Calculations on BrSTi (space group Pmmn, no. 59) with r²SCAN+rVV10 yield a solar absorptance of a flat surface of 67 %, a visible light transmittance of a film 10 nm thick of 63 %, a localized surface plasmon resonance quality factor −ε1/ε2 at 633 nm of 0.00 and a spectral reflectance at 633 nm of 20 %. Calculations on ZnSc8Hf6N15 (space group C2/m) with r2SCAN meta-GGA yield a solar absorptance of a flat surface of 42 %, a visible light transmittance of a film 10 nm thick of 93 %, a localized surface plasmon resonance quality factor −ε1/ε2 at 633 nm of 1.70, a spectral reflectance at 633 nm of 57 %, a difference in reflectivity between polarization directions at a wavelength of 633 nm of 19 points and an a* − b* of 65. Calculations on N26Sc20Zr7 (space group R-3m, no. 166) with r2SCAN meta-GGA yield a solar absorptance of a flat surface of 52 %, a visible light transmittance of a film 200 nm thick of 7 %, a spectral reflectance at 555 nm of 9 % and a difference in reflectivity between polarization directions at a wavelength of 555 nm of 4 points. With r²SCAN+rVV10, we obtain for CoGa2Li (space group Fm-3m, no. 225) a solar absorptance of a flat surface of 39 %, a visible light transmittance of a film 10 nm thick of 29 %, a localized surface plasmon resonance quality factor −ε1/ε2 at 633 nm of 0.03, a spectral reflectance at 633 nm of 49 % and an a* − b* of -12. With r²SCAN+D4, we obtain for Zr3Te4Se2 (space group C2/m) a solar absorptance of a flat surface of 60 %, a localized surface plasmon resonance quality factor −ε1/ε2 at 633 nm of 0.00, a spectral reflectance at 633 nm of 44 % and a difference in reflectivity between polarization directions at a wavelength of 633 nm of 28 points. Calculations on H6Mg2Ti (space group P-3m1, no. 164) with r2SCAN meta-GGA yield a solar absorptance of a flat surface of 68 %, a visible light transmittance of a film 200 nm thick of 1 %, a localized surface plasmon resonance quality factor −ε1/ε2 at 555 nm of 0.00 and a spectral reflectance at 555 nm of 27 %.